ωB97M-V//ωB97X-D3(BJ) gives the reactant complex of the gas-phase ligand exchange RhCl(CO)2 + Al(N(CH3)2)3 → Rh(N(CH3)2)(CO)2 + Al(N(CH3)2)2Cl (singlet) (remark: not checked against measurements) an enthalpy at 298 K relative to the separated reactants of -159.8 kJ/mol.

r2SCAN meta-GGA gives an H atom (neighbours Zn at 1.70 Å (which has 4 O), Zn at 1.93 Å (4 O), In at 2.04 Å (5 O); nearest O at 2.71 and 2.78 Å) at an O vacancy holding one H (charge +1; as H on metal; the missing O was bonded to 2 In and 2 Zn; nearest metals Zn at 1.7 Å, Zn at 2.0 Å, In at 2.1 Å, In at 3.0 Å and In at 3.5 Å) in InGaZnO4 quenched into the amorphous state at 270 K ps⁻¹ (remark: such values missed their lab check, which had only other elements; a learned potential made the glass) a quadrupole coupling C_Q of ²H of 0.045 MHz and a field-gradient asymmetry η of 0.81.

PBE0-D3(BJ)//ωB97X-D3(BJ) predicts that the gas-phase dissociative ionization e⁻ + AsH(vinyl) → As(vinyl)⁺ + H + 2 e⁻ (remark: not checked against measurements) has a thermochemical threshold energy at 0 K of 11.15 eV.

harmonic transition-state theory on RPBE//rev-vdW-DF2 gives CHCHC(a) → CCHC(a) + H(a) on the Ru(0001) facet a log10 of the forward rate constant in s⁻¹ (200 °C) of 7.0, a log10 of the forward rate constant in s⁻¹ (300 °C) of 8.1, a log10 of the forward rate constant in s⁻¹ (400 °C) of 8.9 and a log10 of the backward rate constant in s⁻¹ (300 °C, per site at unit coverages) of 8.4.

ωB97X-D3(BJ) predicts that the transition state (TS) of NH3(g) + cyclo[OSiH2OSiH2OSiH2](g) → NH2SiH2OSiH2OSiH2OH(g) (singlet path; second reactant: a molecular model of a siloxane ring of three Si; surface modeled: silica) has a magnitude of the imaginary frequency of 313 cm-1 and a total Hirshfeld charge on the first reactant's atoms of 0.31 e.

r²SCAN+rVV10 predicts that (La, Al) co-substituted perovskite SrTiO3 (1 La on Sr sites and 1 Al on Ti sites per 4 formula units) (lowest arrangement found, (001) film at +1% biaxial strain, space group P1, pseudocubic axes a ≤ b) (remark: not checked against measurements; for one orientation of the dopants; the cell is polar, so this may be a frozen ferroelectric's response; omits the quantum motion that keeps real SrTiO3 non-polar; includes local shifts around the defects) has an ionic polarization from formal charges of 4.2 μC/cm².

r2SCAN meta-GGA gives vacancy-assisted Cu migration in niobium nitride [P-6m2, #187] (on N's site, paired with a vacancy of N, rich limits set by the pure elements or spontaneous vacancies, ignoring other compounds) (remark: this method missed its lab check; diffusion in real samples may be far faster) an activation energy of diffusion with equilibrium vacancies (Nb-rich) of 4.19 eV and an activation energy of diffusion with equilibrium vacancies (N-rich) of 6.85 eV.

PBEsol ΔSCF on HSE06 geometries predicts that a Si atom (bonded to 3 O at 1.71 to 1.84 Å; 0.0 Å from the defect's centre; 4.7 Å into the amorphous SiO2 from the interface at the Si face (0001) of 4H-SiC) at a Si dangling bond (backed by three O) (charge -1; 4.7 Å into the amorphous SiO2 from the interface at the Si face (0001) of 4H-SiC) in a stack of SiO2/4H-SiC stack with (0001) and (000-1) interfaces (remark: atoms' shifts narrowly missed their lab check; one small model of the interface; the frozen core made Si's shifts 12% too large in test molecules; includes this model's interface dipole) has a core-level Si 2p binding-energy shift (relative to the mean line inside the 4H-SiC without the defect) of -1.05 eV, an initial-state part of the Si 2p shift (relative to the mean line inside the 4H-SiC without the defect) of -2.21 eV and a final-state (screening) part of the Si 2p shift (relative to the mean line inside the 4H-SiC without the defect) of 1.16 eV.

DFT (PBEsol) predicts that a random distribution of tungsten vacancies in pentatungsten trisilicide [I4/mcm, #140] (6.2 per 100 lattice sites, or 10% of the W sites) has a shortest distance from Si to the nearest Si of 2.36 Å, a shortest distance from Si to the nearest W of 2.43 Å and a shortest distance from W to the nearest W of 2.42 Å.

PBE0-D3(BJ)//ωB97X-D3(BJ) predicts that the gas-phase ion-pair formation e⁻ + FeCp(CO) → FeCp⁻ + CO⁺ + e⁻ (remark: not checked against measurements) has a thermochemical threshold energy at 0 K of 15.15 eV.

ωB97M-V//ωB97X-D3(BJ) predicts that the gas-phase dissociation SiCpCl2⁻ → SiCpCl + Cl⁻ (remark: not checked against measurements) has a dissociation energy at 0 K of 1.58 eV.

scalar-relativistic CCSD(T) predicts that a pair of neutral Cr and Cs atoms in vacuum (lowest electronic state found, relative to the separate atoms) (remark: not checked against measurements) has an interaction energy (0.4 Å apart) of 3937.2 eV, an interaction energy (0.45 Å apart) of 2841.3 eV, an interaction energy (0.5 Å apart) of 2053.3 eV, an interaction energy (0.6 Å apart) of 1112.8 eV, an interaction energy (0.7 Å apart) of 655.2 eV and an interaction energy (0.8 Å apart) of 412.9 eV.

HSE06 hybrid DFT predicts that interstitial P in HfO2 [Pca21] (in the lowest form on its migration path) (remark: a rival form or path lies close; not checked against measurements) has a lowest principal value of the elastic dipole (positive if it expands the crystal) (charge -1, Fermi level at the valence band top) of 18.7 eV, a middle principal value of the elastic dipole (positive if it expands the crystal) (charge -1, Fermi level at the valence band top) of 33.7 eV and a highest principal value of the elastic dipole (positive if it expands the crystal) (charge -1, Fermi level at the valence band top) of 39.1 eV.

HSE06 hybrid DFT gives Ge on Sn's site beside a vacancy of S in free-standing monolayer 1T-SnS2 (remark: such values missed their lab check) a transition level above valence band (0/-1) of 2.61 eV, a transition level below conduction band (0/-1) of -0.08 eV, a transition level relative to the vacuum level (0/-1) of -4.83 eV, a transition level above valence band (-1/-2) of 2.89 eV, a transition level below conduction band (-1/-2) of -0.37 eV and a transition level relative to the vacuum level (-1/-2) of -4.55 eV.

r²SCAN+rVV10//rev-vdW-DF2 gives the reaction SiBr3N(CH3)2* → N(CH3)2* + SiBr3* on Si-terminated tetragonal MoSi2(112) (remark: the same calculation in rev-vdW-DF2 missed its lab check; only an estimate, as no saddle converged) an activation barrier from the adsorbed reactant of 1.11 eV and an energy of the transition state relative to the gas-phase reactant of 0.02 eV.

ωB97M-V/SMD//B3LYP-D4 with no outer waters gives [Si(C2O4)2(H2O)2](aq) (octahedral, singlet, ligand bound by 4 carboxyl O; ligand, in any protonation state: oxalate) an intrinsic atomic orbital charge on Si of 1.88 e, a mean intrinsic atomic orbital charge per oxalate ligand of -1.23 e, a mean intrinsic atomic orbital charge per water ligand of 0.28 e and an intrinsic atomic orbital charge on the most positive H of 0.472 e.